{"compound": "wurtzite zinc oxide", "system": "vacant zinc site complexed with magnesium on the zinc site, charge -1, spin 1/2, about Cs symmetry, nucleus: Mg with 4 O at 1.88 to 1.98 Å, part of the defect, 3.36 Å from the atom with the most spin", "method": "HSE06", "²⁵Mg nuclear quadrupole coupling constant [MHz]": -6.99, "electric field gradient asymmetry parameter": 0.18, "integrated spin magnetization in the atom's Voronoi volume [electrons]": -0.001}